Simulation summary

a-Te0.62Ge0.23In0.15 by r²SCAN+rVV10 (remark: a learned potential made the glass) => density (d) 5.581 g/cm³, Young's modulus (Y) 24.9 GPa, ⟨CN⟩ 2.96, average bond length 2.764 angstrom, formation energy per atom -0.0878 eV/atom
amorphous Hf82Al18 oxynitride with 14% N by r²SCAN+rVV10 (remark: a learned potential made the glass) => density (d) 8.716 g/cm³, Young's modulus (Y) 168 GPa, average cation coordination number 5.93, average bond length 2.066 angstrom, formation energy per atom -3.33 eV/atom
amorphous hafnium zirconium oxide (Hf0.54Zr0.46O2) by r²SCAN+rVV10 (remark: a learned potential made the glass) => density (d) 7.568 g/cm³, Young's modulus (Y) 147 GPa, average cation coordination number 6.45, average bond length 2.113 angstrom, formation energy per atom -3.70 eV/atom
a-Zn0.75Si0.25O1.25 by r²SCAN+rVV10 (remark: a learned potential made the glass) => density (d) 4.585 g/cm³, Young's modulus (Y) 87.0 GPa, average cation coordination number 4.17, average bond length 1.899 angstrom, formation energy per atom -2.03 eV/atom
a-Se0.72Ge0.16In0.12 by r²SCAN+rVV10 (remark: a learned potential made the glass) => density (d) 4.593 g/cm³, Young's modulus (Y) 18.7 GPa, ⟨CN⟩ 2.76, average bond length 2.486 angstrom, formation energy per atom -0.248 eV/atom
a-Se0.64As0.31Te0.05 by r²SCAN+rVV10 (remark: a learned potential made the glass) => density (d) 4.440 g/cm³, Young's modulus (Y) 13.4 GPa, ⟨CN⟩ 2.31, average bond length 2.432 angstrom, formation energy per atom -0.00751 eV/atom
amorphous Si61Al15Zr13B11 oxynitride with 45% N by r²SCAN+rVV10 (remark: a learned potential made the glass) => density (d) 3.146 g/cm³, Young's modulus (Y) 138 GPa, average cation coordination number 4.16, average bond length 1.776 angstrom, formation energy per atom -2.11 eV/atom
amorphous silicon boron oxynitride (Si0.74B0.26O0.526N0.896) by r²SCAN+rVV10 (remark: a learned potential made the glass) => density (d) 2.675 g/cm³, Young's modulus (Y) 167 GPa, average cation coordination number 3.74, average bond length 1.648 angstrom, formation energy per atom -1.63 eV/atom